Compound  Symmetry  Case  Theory  Work function [eV]
Zr3MoC2N2  Cm  (010) surface, 8.0 Å film  TM  3.14
Zn₃Cu₂AuHf₃(10-10)  No. 189  film 6.0 angstroms in thickness  HSE  3.86
ordered Zr₀.₅Ti₁.₅N(010)  No. 38  film 13.9 angstroms in thickness  r²SCAN+SOC  3.61
NiPt₅Ge₄(010)  No. 38  film 5.2 angstroms in thickness  r²SCAN  5.15